Computed values

- BeZnSnPbAs4 (space group I-4): BEEF-vdW alloy formation enthalpy from the I-4 parent compounds BeZnSn2As4 and BeZnPb2As4 -2.502 meV/atom